| crystal | symmetry | system | method | remark | result |
|---|---|---|---|---|---|
| SiO2 on Si0.5Ge0.5(001) strained to Si | - | Si dangling bond (backed by two Si and one Ge, a centre of the Pb family) near the interface, 0.9 Å into the Si0.5Ge0.5 from interface 1, total charge 0, reaction: Si• + HCl → Si-Cl + H | HSE06 | one path at one site in one model; a route with other bond changes is lower; the released atom ends up bonded, not free; not checked against measurements | activation barrier in the forward direction 0.72 eV |
| P diffusing along the Σ11 (113)[1-10] STGB of fcc Cu | - | - | r²SCAN | this method missed its lab check | ΔE_seg (reference: most stable solute site in bulk Cu, negative = segregation favored) -0.24 eV |
| amorphous CaMgSi2O6 | - | one H2O molecule, at one cell's lowest site, centred 0.99 Å from the nearest atom of the undisturbed glass, closest contact H to O 1.41 Å, at rest | r²SCAN+rVV10 | a learned potential made the glass; bonds of the glass change; for the intact gas, which may also react with the glass | maximum guest harmonic frequency in the frozen-host approximation 3250 cm-1; 2nd highest harmonic normal-mode frequency of the gas species with the glass network fixed 2150 cm-1; 3rd highest harmonic frequency from the guest-only partial Hessian 1610 cm-1; 4th highest harmonic frequency from the guest-only partial Hessian 1140 cm-1; 5th highest harmonic frequency from the guest-only partial Hessian 930 cm-1; 6th highest harmonic frequency from the guest-only partial Hessian 820 cm-1 |
| (10-10) face of bare ruthenium | - | ordered monolayer of the amine C6H7N (R-NH2 → RNH2*, R = phenyl), Γ = 3.49 molecules nm⁻², 2/cell | r²SCAN+rVV10 on rev-vdW-DF2 geometries | not checked against measurements; a ring has leant over, and binds through its carbons | average reaction energy per adsorbate (uncoated surface and gas as reference, negative = favourable) -1.90 eV |
| the aqueous cleavage of the Y-O bond of Y(OH)F(H2O)-OY(OH)2(H2O) (a cluster model of Y2O3) by HF | - | 3 further explicit waters, etchant at 1 mol/L, a path on which the metal first binds the new group | ωB97M-V/SMD//B3LYP-D4 | this method missed its lab check; the metal has fewer neighbors than in many solids, so may react far more easily than its film; the metal may hold too few waters; ωB97M-V's barriers on metals are below measured ones; forms with a further bridge, which can be much lower, were left out | free energy of activation ΔG_act (25 °C, max. rise from reactants or any prior minimum) 36.7 kJ mol⁻¹; log10 k (Eyring, per bond, k in s⁻¹, 25 °C, 1 M etchant) 6.4 |
| Zr single atom on a free-standing 1H-TaS2 monolayer with a single O-for-S substitution in the top S layer | - | adsorbed state reached from the upper face, periodic substrate layer of 48 atoms | rev-vdW-DF2 | - | vacuum level on the atom's side minus Fermi level 5.14 eV |
| silanol-terminated SiO2(101) in the α-cristobalite structure, αOH = 4.9 OH/nm² (single silanols only) | - | reaction O-Zr(MeCp)2(OMe)* + O3 → O-Zr(MeCp)(OMe)(MeCpO3)* (oxidant's insertion; following O-H* + Zr(MeCp)2Me(OMe) → O-Zr(MeCp)2(OMe)* + CH4; the grafted Zr is bonded to one O of the surface), lateral cell area of 1.63 nm² | transition-state theory on HSE06-D3(BJ)//r²SCAN+rVV10 | not checked against measurements; one determinant describes ozone poorly | lg(k/s⁻¹), adsorbed state → TS, at 300 °C 11.9; lg(k/s⁻¹), adsorbed state → TS, at 400 °C 12.0 |
| HfZrO4 | Pc | Ta on Hf's site next to interstitial H, polar orthorhombic phase, Hf and Zr in alternate (001) planes, charge -1, spin 1/2, about C1 symmetry, nucleus: Zr with 7 O at 2.03 to 2.27 Å, 3.42 Å from the atom with the most spin | HSE06 | hardly checked against measurements for such a metal; the isotropic part lacks core polarization | b(⁹¹Zr) (axial hf coupling, A∥ = a + 2b) 0.66 MHz |
| Si(100)-(2×1), with one NH2 and one H on each dimer, and every NH2 on the same side of the row | - | band of the bend of SiH bonded to three Si (2 modes per cell) at the reacting site after the step N-H* + Hf(NEtMe)4 → N-Hf(NEtMe)3* + HNEtMe, 1.2 nm² cell | PBEsol | not checked against measurements; the product may have lower forms; rough, from few k-points | sum of the two in-plane components of the infrared intensity per cell 560 km/mol |
| amorphous HfO2 with 6.7 OH per nm², then modified (OH replaced by Cl: 6.7 per nm²) | - | recoil ejection of HfCl from the surface, kick along the outward normal to the group HfCl as a whole, which has 2 Hf-O and 3 Hf-Cl bonds to the surface and whose Hf lies 2.37 Å below the highest atom, 1.19 nm² cell at 0 K | PBEsol on r²SCAN geometries | not checked against measurements; a learned potential made the glass | rigid separation energy of neutral HfCl from the surface (no atoms relaxed) 17.88 eV |
| cleavage of the Si-C bond of SiF3-CH2Cl by water in aqueous solution, with SiF3-CH2Cl as a cluster model of a low-k film as made or after a plasma | - | extra explicit H2O: 3, medium: pure water, mechanism: associative | LC-ωPBE-D3(BJ)/SMD//B3LYP-D4 | this method missed its lab check; no saddle was found, so a constrained structure stands in for it | G(TS1) − G(separated reactants) for Si–O formation at 25 °C 23.0 kJ mol⁻¹ |
| H interstitial defect in the vicinity of the orthorhombic HfO2(100)/a-SiO2 interface | - | on the a-SiO2 side, 6.4 Å from interface 1, bonds: 1 O at charge +1, 1 Si at charge -1 | HSE06 | one site in one model; its depth differs with its charge; this method missed its lab check | position of the +1/-1 level above the valence-band top of orthorhombic HfO2 4.23 eV; (+1/-1) transition level below the conduction band minimum of orthorhombic HfO2 1.80 eV; (+1/-1) charge transition level above the VBM of amorphous SiO2 4.69 eV; depth of the (+1/-1) defect level below the conduction band edge of amorphous SiO2 2.78 eV |
| monoclinic ZrO2 | P21/c | Tc on Zr's site, charge -1, spin 1, about C1 symmetry, nucleus: Tc with 6 O at 2.00 to 2.22 Å, part of the defect and with the most spin | PBEsol on HSE06 geometries | - | ∫(ρ↑ − ρ↓) dV over the atom's Voronoi cell 1.624 electrons |
| Ir(111)-(2×2)-O (θ = 1/4, fcc sites) | - | Br atom (bonded to 3 Ir of the surface; Br-surface Ir 2.60 to 2.62 Å) of reacted SiBr4 (split into Br2Si (on Ir and O) and 2 × Br (on Ir)), surface coverage 0.98 nm⁻² | RPBE ΔSCF on r²SCAN+rVV10 geometries | not checked against measurements; other products may be lower | Br 3d5/2 binding energy shift relative to Br bonded to Si in gas-phase SiBr4 (work function of the adsorbate-free surface added) -1.84 eV |
| bilayer of GaSe-type Ga2SSe (Se-Ga-Ga-S from the bottom) on SnS2 in AbC BccB stacking | - | stacking sequence read from the bottom up, capital letters denote anions, lattice-matched by strain | rev-vdW-DF2 | not checked against measurements; sensitive to the choice of valence shells | energy relative to AbC AbbA stacking 2.68 meV per unit cell; van der Waals gap (distance between facing atomic planes) 3.109 angstrom |
| amorphous In-Ga oxide (In:Ga = 1:2) | - | Ga atom (bonded to 5 O at 1.84 to 2.15 Å), defect-free, quenched sample 6 | r²SCAN | such values missed their lab check; a learned potential made the glass | ⁷¹Ga quadrupole coupling constant (C_Q) -30.6 MHz; electric-field-gradient (EFG) asymmetry η 0.33 |